Within derived from HSE06 and from r2SCAN's bands fitted to HSE06's (with spin-orbit coupling), zinc aluminum arsenide (ZnAl2As4) (space group P21) (temperature: 300, bands: hse06, carriers: holes, doping: 19) is found to have a calculated band-gap energy (incl. SOC) of 1.77 eV. Within r2SCAN meta-GGA, S3 Se3 Zr2 (space group Pm) is found to have a high-frequency dielectric constant of 7.91. Within r2SCAN+rVV10, Zr(OH)2F2·5H2O (space group P-1) is found to have a net magnetic moment μ of 0.00 μB per atom. Within r2SCAN+rVV10, sodium lithium phosphide (Na2LiP) (space group Cmcm) is found to have a calculated density of 1.67 g cm⁻³, an energy relative to competing phases of 64 meV/atom and an atomization energy per atom of 2.37 eV/atom. lithium cadmium zinc phosphide (Li4Cd3ZnP4) (space group P-43m) was studied in HSE06 hybrid DFT, where its calculated min. direct gap equals 1.65 eV. Within r2SCAN+rVV10 fit to orders, Monte Carlo, K1 Mn2 Sb1 Se1 (space group I4mm) (transition: Néel) is found to have a T_N (fit to magnetic configurations) of 371 K. Within r2SCAN meta-GGA, intermetallic YCd3 (space group Pm-3m) is found to have a solar absorptivity of a planar surface of 31 %, a localized surface plasmon resonance quality factor −ε1/ε2 at 532 nm of 0.52, a R(532 nm) of 55 %, a visible light transmittance of a film 10 nm thick of 39 % and a reflectance difference between polarizations at 532 nm of 0 points. Ag1 I1 In2 S3 (space group Ima2) (temperature: 300) was studied in Boltzmann equation in PET-MAD, on a structure that the potential relaxed and DFT didn't, where its fractional contribution of the wave-like channel to κph at T = 300 K from the BTE using a machine-learning potential (MLP) equals 13 %, its MLIP-BTE ratio of four-phonon to total scattering for heat-conducting modes at T = 300 K equals 12 % and its cutoff MFP giving half of the total lattice thermal conductivity at 300 K by the BTE with a machine-learned force field equals 39.6 nm. Within r2SCAN+rVV10, lithium gold nitride (Li4AuN) (space group R-3m) is found to have a calculated density of 5.08 g cm⁻³, an energy relative to competing phases of 84 meV/atom and an atomization energy per atom of 2.90 eV/atom. Within r2SCAN meta-GGA, B1 Mg1 Na1 O3 (space group C2/c) is found to have a high-frequency dielectric constant of 2.61. cesium silver yttrium chloride (Cs2AgYCl6) (space group Fm-3m) was studied in r2SCAN+rVV10, where its V/N equals 30.0 Å3/atom. Within r2SCAN meta-GGA, sodium yttrium sulfide (NaYS2) (space group Fd-3m) is found to have a net magnetic moment μ of 0.00 μB per atom.